First-principles data

| crystal | theory | result |
|---|---|---|
| contact with 2 atomic layers of MgSe sandwiched between Au and InP(110) | DFT (PBEsol) | log10 of the density of mid-gap states 13.31 per eV and cm²; work of separation 0.999 J/m²; pinning slope S 0.31 |
| contact with 1 atomic layers of MgS sandwiched between Ti and GaP(110) | DFT (PBEsol) | log10 of the density of mid-gap states 13.65 per eV and cm²; work of separation 1.47 J/m² |
| Rh/Si(3 ML)/GaP(110) | DFT (PBEsol) | log10 of the density of mid-gap states 13.33 per eV and cm²; work of separation 2.82 J/m² |
| contact with 2 atomic layers of MgS sandwiched between Au and InP(110) | DFT (PBEsol) | log10 of the density of mid-gap states 13.20 per eV and cm²; work of separation 1.23 J/m² |